{"formula": "BaMgSi", "sg": "P4/nmm", "xc": "rev-vdW-DF2", "net moment [μB/atom]": 0.0}
{"formula": "NiHf₂S₄", "sg": "Cm, No. 8", "xc": "Boltzmann transport at a constant relaxation time (r2SCAN's bands fitted to HSE06's, with spin-orbit coupling)", "conductivity mass with 10²⁰ holes per cm³ at 300 K [mₑ]": 0.89, "Seebeck coefficient with 10²⁰ holes per cm³ at 300 K from the bands alone [μV/K]": 128, "ratio of the best axis's peak power factor with electrons at 300 K to the worst axis's at that doping": 2.4, "ratio of the best axis's peak power factor with holes at 300 K to the worst axis's at that doping": 1.6, "complexity factor with 10²⁰ electrons per cm³ at 300 K": 4.5, "complexity factor with 10²⁰ holes per cm³ at 300 K": 1.3}
{"formula": "MnFeAl₂", "sg": "Pmmm, No. 47", "xc": "r²SCAN", "energy of formation [eV/atom]": -0.3}
{"formula": "GaAl4As5", "sg": "R3m", "xc": "HSE06 with spin-orbit coupling where it matters, at 300 K", "density-of-states mass of the electrons in HSE06 [mₑ]": 0.75}
{"formula": "Li₂Cd₅SiTe₈", "sg": "I4̄m2, No. 119", "xc": "r2SCAN+rVV10", "density [g/cm³]": 5.17, "energy above competing phases [meV/atom]": 53, "cohesive energy [eV/atom]": 2.68}
{"formula": "Ba2NdAlO5", "sg": "P21", "xc": "r2SCAN+rVV10", "remark": "4f moments left out", "net moment [μB/atom]": 0.0}
{"formula": "pyrite-type ruthenium ditelluride", "xc": "r²SCAN", "bulk modulus [GPa]": 120}
{"formula": "W₂Tc₅Ge₂", "sg": "I4mm, No. 107", "xc": "r²SCAN", "shear modulus [GPa]": 117, "Young's modulus [GPa]": 307}
{"formula": "HgIn", "sg": "Pm3̄m, No. 221", "case": "wavelength: 633, thickness: 10", "xc": "GGA-PBEsol", "yellowness b*": -1, "chroma C*": 1, "share of sunlight that a flat surface absorbs [%]": 15, "transmittance of daylight through a film 10 nm thick [%]": 16, "width of the hyperbolic range of photon energy [eV]": 0.00, "contrast of the reflectance between polarisations at 633 nm [points]": 0}
{"formula": "La₂NiHfO₆", "sg": "P2₁/c, No. 14", "case": "temperature: 300", "xc": "Boltzmann equation in r2SCAN+U", "remark": "without scattering by spins", "mean lattice thermal conductivity in r2SCAN+U at 300 K [W/(m K)]": 3.80, "lattice thermal conductivity in its worst direction at 300 K by the Boltzmann equation in r2SCAN+U [W/(m K)]": 3.24, "ratio of the best direction's lattice thermal conductivity to the worst's at 300 K by the Boltzmann equation in r2SCAN+U": 1.31}
{"formula": "AgAl2SbTe2", "sg": "I-4m2", "case": "carriers: holes", "xc": "PBEsol, with HSE06's band energies", "hole mobility from full matrix elements, along the best axis [cm²/(V s)]": 490, "hole mobility in the basal plane, where the crystal is tetragonal, trigonal or hexagonal [cm²/(V s)]": 490, "hole mobility along c, where the crystal is tetragonal, trigonal or hexagonal [cm²/(V s)]": 310, "weighted hole mobility, the mobility times the density-of-states mass to the power 3/2 [cm²/(V s)]": 87, "momentum relaxation time of holes [fs]": 110, "size of the Seebeck coefficient with 10¹⁸ holes per cm³, by that model [μV/K]": 330}
{"formula": "Mg₂NiZnGeSi", "sg": "Pmm2, No. 25", "case": "(111) surface plane, nonmagnetic calculation", "xc": "r²SCAN", "surface energy [J/m2]": 1.0}
{"formula": "MnCoP8", "sg": "C2/c", "xc": "GGA-PBEsol", "energy of formation [eV/atom]": -0.4}
{"formula": "Sc₄ZrC₂N₃", "sg": "R3̄m, No. 166", "case": "spin-orbit: if heavy", "xc": "r2SCAN with the coupling to phonons", "Sommerfeld coefficient γ in r2SCAN, with any correction for spin-orbit coupling [mJ/(mol K²)]": 5.55}
{"formula": "La₂ZrS₅", "sg": "Pnma, No. 62", "xc": "HSE", "computed band gap [eV]": 1.9}
{"formula": "BaSe₂ (barium diselenide)", "sg": "I4/mcm, No. 140", "case": "temperature: 600, bands: hse06, carriers: electrons, doping: 19", "xc": "phonons at Γ and the response to a field (r2SCAN+rVV10)", "static permittivity, as AMSET was given it": 10.0, "polar phonon's effective energy [meV]": 18}